DFT (r2SCAN) run on Σ5(210) grain boundary in iridium with oxygen segregated to interstitial site 1 finished: segregation energy per defect = -1.54 eV, γGB = 0.133 J/m^2, excess volume ΔV/A = 0.749 Å, RA = 0.6723 fΩ m²
PET-MAD (a learned potential) run on Rh Σ13(510) GB with co-segregated Si (interstitial site 3) and B (tight substitutional site) finished: segregation energy per defect = -1.36 eV, excess volume ΔV/A = 0.671 Å
PET-MAD (a learned potential) run on Σ3(112) grain boundary in Mo with C at interstitial sites 1 and 2 (2-fold supercell) finished: segregation energy per defect = -1.29 eV, excess volume ΔV/A = 0.544 Å
PET-MAD (a learned potential) run on Cu Σ11(113) GB with C segregated to interstitial site 1 in a 2× supercell finished: segregation energy per defect = -0.676 eV, excess volume ΔV/A = 0.264 Å
PET-MAD (a learned potential, grain ang: 16, relaxed ang: 12) run on Σ11(332) GB in Cu with interstitial O (site 2) and substitutional S (compressed site) finished: segregation energy per defect = -0.354 eV, γGB = 0.379 J/m^2, excess volume ΔV/A = 0.931 Å
PET-MAD (a learned potential) run on a Σ3(112) grain boundary in Mo with C in hole 1 and S in hole 2 and C in hole 3, in a 3-fold cell finished: segregation energy per defect = -0.126 eV, γGB = 0.419 J/m^2, excess volume ΔV/A = 0.797 Å
PET-MAD (a learned potential) run on Σ3(112) W grain boundary co-doped with P and C at interstitial positions 1 and 3, respectively, and S on the large-volume W site (2-fold cell) finished: segregation energy per defect = -1.25 eV, excess volume ΔV/A = 1.38 Å
PET-MAD (a learned potential) run on Cu Σ5(210) GB with interstitial C (site 2) and S substituting for Cu at the large-volume site in the 4× supercell finished: segregation energy per defect = -0.248 eV, γGB = 0.832 J/m^2, excess volume ΔV/A = 0.711 Å
PET-MAD (a learned potential) run on Σ19(116) grain boundary in Mo, second form, with its tight atom taken out, in a 2-fold cell finished: segregation energy per defect = -1.85 eV, γGB = 2.29 J/m^2, excess volume ΔV/A = 0.142 Å
PET-MAD (a learned potential) run on (10-13) grain boundary in Ru, second form, with C in hole 1 and C for its tight atom finished: segregation energy per defect = -0.534 eV, excess volume ΔV/A = 0.586 Å
PET-MAD (a learned potential) run on a Σ19(331) grain boundary in Rh, second form, with Si for its tight atom finished: segregation energy per defect = -1.21 eV, excess volume ΔV/A = 0.819 Å
PET-MAD (a learned potential) run on (202̄3) grain boundary in Ru with S at interstitial site 1, O at interstitial site 2 and substitutional O at the compressed site finished: segregation energy per defect = -1.35 eV, γGB = -0.634 J/m^2, excess volume ΔV/A = 1.03 Å